At the DFT-PBE level, the (010) surface of Hf2ZrCN2 (Imm2) (9.1 Å film) shows a N(E) within ~0.2 eV of E_F of 0.207 states/eV per atom.

At the PBE+D3(BJ) level, an ultrathin sheet of rhombohedral Al2SeS (R3m) (thickness of 3 layers) shows a cleavage energy E_cl of 0.3 J/m2.